1. cubic Ca₂ScNbO₆ (space group Fm3̄m, cubic): N12 volume per atom 12.5 Å^3/atom
2. rhombohedral ordered Ga₀.₂Al₀.₈As₀.₆P₀.₄ (space group R3m, rhombohedral): r²SCAN volume per atom 21.9 Å^3/atom
3. rhombohedral Mo₂Ru₄CuAl (space group R3̄m, rhombohedral): GGA-PBEsol bulk resistivity at room temperature 38.3 μΩ cm
4. monoclinic ordered Na₀.₂K₀.₄Rb₀.₄F (space group C2/m, monoclinic): GGA-PBEsol volume per atom 18.8 Å^3/atom
5. IrPtNi2Ge2 (space group P4mm): r²SCAN E_f -0.27 eV per atom
6. Ir2PtZn4 (space group Cmmm): r²SCAN DOS near EF (about ±0.2 eV) 0.392 states/eV per atom
7. rhombohedral CaNi₄O₈ (space group R3̄m, rhombohedral), +0.5% biaxial strain in the (0001) plane: r²SCAN (remark: without LO-TO splitting) maximum zone-center phonon frequency (no LO-TO splitting) 638 cm-1
8. orthorhombic CaPd₂Pb (space group Immm, orthorhombic): GGA-PBEsol DOS near EF (about ±0.4 eV) 0.478 states/eV per atom, highest Γ-point phonon frequency of the simulation cell 210.2 cm-1